Simulation summary

GFN1-xTB (tight binding) predicts that Pb5GeTe6 in C2/m has an average volume per atom of 28.7 Å^3/atom.
PBEsol gives InGa3P4 in Pmm2 an average volume per atom of 21.3 Å^3/atom.
vdW-DF-cx predicts that ordered Sc0.2In0.8N in I-4m2 has an average volume per atom of 15.7 Å^3/atom.
LDA predicts that MgGeSe2 in P-3m1 has an average volume per atom of 20.9 Å^3/atom.
SOGGA gives Hf2AlSiGe in Cm an average volume per atom of 16.8 Å^3/atom.
PBEsol predicts that SrBrI in P4/nmm has an average volume per atom of 33.3 Å^3/atom.
PET-MAD-S 1.6 (machine-learned potential) gives ordered Be2Zr0.5Ti0.5 in Immm (under biaxial strain of -1% in the (001) plane) an average volume per atom of 12.5 Å^3/atom.
PBEsol predicts that RbK2LaBr6 in R3 (under biaxial strain of -1% in the (0001) plane) has an average volume per atom of 40.3 Å^3/atom.
HSE06 predicts that Bi2VSbO8 in I-4 (at 20 GPa) has an average volume per atom of 11.7 Å^3/atom.
r2SCAN gives CaLa2Te3 in P-3m1 an average volume per atom of 33.7 Å^3/atom.
SevenNet-0 (machine-learned potential) gives IrRh2Zn in I-4m2 an average volume per atom of 14.2 Å^3/atom.
LDA predicts that B3As2Sb in Imm2 (uniaxial [010] strain of -1.5%) has an average volume per atom of 14.6 Å^3/atom.
SOGGA gives RaPdBr6 in R-3m an average volume per atom of 29.3 Å^3/atom.
PBEsol gives Cu2CdSnSeS3 in Cm an average volume per atom of 21.5 Å^3/atom.
PET-MAD-S 1.6 (machine-learned potential) predicts that SrTaN2 in R-3m has an average volume per atom of 13.3 Å^3/atom.
r2SCAN+D3(BJ) predicts that CaZn2WO6 in R3 has an average volume per atom of 11.8 Å^3/atom.